Calculated properties

tetragonal TlGaBi$_2$ (space group P4/mmm) / PBEsol (remark: doubtful: the k-mesh, or the interpolation on it, may be too coarse) / electronic DOS in a window of about ±0.2 eV centered on the Fermi energy: 0.475 states/eV per atom / mean Fermi speed: 7.023 10⁵ m/s
Ag3Cu3Sn2 (space group Pm), +1.5% biaxial strain in the (001) plane, other dimensions held / PBEsol / electronic DOS in a window of about ±0.2 eV centered on the Fermi energy: 0.249 states/eV per atom / strain energy: 5.295 meV atom⁻¹ / average in-plane normal stress (+ tensile, − compressive): 3.330 GPa
tetragonal ThRu$_2$Si$_2$ (space group I4/mmm) / r²SCAN / electronic DOS in a window of about ±0.2 eV centered on the Fermi energy: 0.445 states/eV per atom
tetragonal LaTiO$_2$Te (space group P4/mmm) / LAK / electronic DOS in a window of about ±0.2 eV centered on the Fermi energy: 0.351 states/eV per atom / DOS spin polarization near E$_F$: 61.78 %
trigonal dititanium carbide (space group R$\bar{3}$m), -0.5% biaxial strain in the (10-10) plane / PBE / electronic DOS in a window of about ±0.2 eV centered on the Fermi energy: 0.607 states/eV per atom / mean Fermi speed: 2.962 10⁵ m/s / strain energy: 0.500 meV atom⁻¹ / average in-plane normal stress (+ tensile, − compressive): -1.439 GPa
layered perovskite Sr2MoO4 (space group I4/mmm) / r²SCAN / electronic DOS in a window of about ±0.2 eV centered on the Fermi energy: 0.331 states/eV per atom
hexagonal cobalt monoselenide (space group P6$_3$/mmc) / PBE / electronic DOS in a window of about ±0.2 eV centered on the Fermi energy: 0.910 states/eV per atom / mean Fermi speed: 3.217 10⁵ m/s
trigonal HgSnSe$_3$ (space group P3m1), +1.2% uniaxial strain along [11-20] / r2SCAN+D3(BJ) / electronic DOS in a window of about ±0.2 eV centered on the Fermi energy: 0.454 states/eV per atom
trigonal AgSbI$_4$ (space group P3m1) / LDA (remark: doubtful) / electronic DOS in a window of about ±0.2 eV centered on the Fermi energy: 0.183 states/eV per atom
Ge2SbGaTe5 (space group P3m1) / WC / electronic DOS in a window of about ±0.2 eV centered on the Fermi energy: 0.283 states/eV per atom
Hf2Rh (space group I4/mcm) / LDA / electronic DOS in a window of about ±0.2 eV centered on the Fermi energy: 1.175 states/eV per atom
Mo2ReS5Se (space group P3m1) / r²SCAN / electronic DOS in a window of about ±0.2 eV centered on the Fermi energy: 0.268 states/eV per atom / DOS spin polarization near E$_F$: 66.19 % / highest spin moment of any atom: 0.713 Bohr magnetons
Ta$_2$GaC MAX phase, +1% uniaxial strain along [0001], other dimensions held / PBE / electronic DOS in a window of about ±0.2 eV centered on the Fermi energy: 0.396 states/eV per atom / strain energy: 1.074 meV atom⁻¹ / σ (uniaxial, tension positive): 2.975 GPa
trigonal PtNiSi (space group P3m1) / vdW-DF2 / electronic DOS in a window of about ±0.2 eV centered on the Fermi energy: 0.387 states/eV per atom
orthorhombic PdNiSi$_2$ (space group Pmc2$_1$), +2% uniaxial strain along [001] / WC / electronic DOS in a window of about ±0.2 eV centered on the Fermi energy: 0.290 states/eV per atom
trigonal W$_4$Cr$_2$CN (space group P$\bar{3}$m1) / optB88-vdW (remark: doubtful) / electronic DOS in a window of about ±0.2 eV centered on the Fermi energy: 0.694 states/eV per atom
trigonal silver aluminum ditelluride (space group P$\bar{3}$m1), +3% biaxial strain in the (0001) plane, other dimensions held / PW91 (remark: doubtful) / electronic DOS in a window of about ±0.2 eV centered on the Fermi energy: 0.159 states/eV per atom
orthorhombic WIrO$_4$ (space group Cmmm), -1.6% uniaxial strain along [010] / PW91 / electronic DOS in a window of about ±0.2 eV centered on the Fermi energy: 0.303 states/eV per atom / strain energy: 3.618 meV atom⁻¹ / σ (uniaxial, tension positive): -6.224 GPa
orthorhombic NbW$_2$Ge$_6$ (space group C222) / RPBE / electronic DOS in a window of about ±0.2 eV centered on the Fermi energy: 0.330 states/eV per atom
HfZr4CN4 (space group R-3m), +3% uniaxial strain along [0001] / LDA / electronic DOS in a window of about ±0.2 eV centered on the Fermi energy: 0.290 states/eV per atom / strain energy: 11.15 meV atom⁻¹ / σ (uniaxial, tension positive): 10.49 GPa
hexagonal YCo$_3$B$_2$ (space group P6/mmm), +1% biaxial strain in the (0001) plane / PBE / electronic DOS in a window of about ±0.2 eV centered on the Fermi energy: 0.554 states/eV per atom / strain energy: 2.255 meV atom⁻¹ / average in-plane normal stress (+ tensile, − compressive): 3.149 GPa
rhombohedral CoCu$_2$Al (space group R3m) / LDA / electronic DOS in a window of about ±0.2 eV centered on the Fermi energy: 0.742 states/eV per atom / mean Fermi speed: 3.046 10⁵ m/s / DOS spin polarization near E$_F$: -44.51 % / highest spin moment of any atom: 0.949 Bohr magnetons
VWTaC3 (space group P3m1) / PBEsol / electronic DOS in a window of about ±0.2 eV centered on the Fermi energy: 0.478 states/eV per atom
monoclinic ordered Al$_{0.25}$Ga$_{0.75}$P$_{0.5}$Sb$_{0.5}$ (space group Cm) / rev-vdW-DF2 / electronic DOS in a window of about ±0.2 eV centered on the Fermi energy: 0.323 states/eV per atom
trigonal NbMoSSe$_3$ (space group P3m1), -0.5% biaxial strain in the (0001) plane / PBE+SOC / electronic DOS in a window of about ±0.2 eV centered on the Fermi energy: 0.453 states/eV per atom
rhombohedral BiRuTi$_2$O$_6$ (space group R3) / PBE / electronic DOS in a window of about ±0.2 eV centered on the Fermi energy: 0.325 states/eV per atom
tetragonal LaYCu$_2$Sb$_4$ (space group P4mm), +2.4% biaxial strain in the (110) plane / PBEsol / electronic DOS in a window of about ±0.2 eV centered on the Fermi energy: 0.304 states/eV per atom / average in-plane normal stress (+ tensile, − compressive): 3.372 GPa
cubic LiC (space group Fm$\bar{3}$m) / r2SCAN+D3(BJ) / electronic DOS in a window of about ±0.2 eV centered on the Fermi energy: 0.546 states/eV per atom / mean Fermi speed: 5.621 10⁵ m/s / total energy with respect to the Immm structure: 2116 meV atom⁻¹
cubic Ru$_2$FeTa (space group Fm$\bar{3}$m) / r²SCAN / electronic DOS in a window of about ±0.2 eV centered on the Fermi energy: 0.284 states/eV per atom / mean Fermi speed: 4.962 10⁵ m/s / DOS spin polarization near E$_F$: -24.60 % / highest spin moment of any atom: 3.474 Bohr magnetons
rock-salt LaP (space group Fm-3m), -1.5% biaxial strain in the (001) plane / PBE (remark: doubtful) / electronic DOS in a window of about ±0.2 eV centered on the Fermi energy: 0.097 states/eV per atom
tetragonal KCo$_2$As$_2$ (space group I4/mmm) / PBEsol / electronic DOS in a window of about ±0.2 eV centered on the Fermi energy: 0.445 states/eV per atom
La2ScFeO6 (space group P4/mmm) / PBE / electronic DOS in a window of about ±0.2 eV centered on the Fermi energy: 0.421 states/eV per atom / DOS spin polarization near E$_F$: -76.75 %